Simulation summary

Ni₃Cr₂O₈ [C222₁] was studied in r2SCAN+U shifted to the HSE06 gap, where its static refractive index n(0) equals 2.50, its high-frequency dielectric constant equals 6.24, its n at 589 nm equals 3.27, its static electronic birefringence equals 0.093, its birefringence value (Δn) at λ = 589 nm equals 0.757 and its threshold energy for direct absorption of 1 per micrometer equals 1.90 eV. Within r2SCAN, SrHf(AsO₄)₂ [C2/m] is found to have an enthalpy of formation of -2.39 eV per atom. Within r2SCAN, Sc₄NiIr₂Zn [R-3m] is found to have a modulus of rigidity (G) of 52.4 GPa, a modulus of elasticity of 139 GPa, a transverse contraction ratio of 0.33, a theoretical density of 8.53 g/cm^3, a bulk modulus of elasticity of 137 GPa and a universal anisotropy of 0.39. V3WMo4 [P4/mmm] was studied in r2SCAN, where its ρλ along the worst axis equals 7.80 ×10⁻¹⁶ Ω m².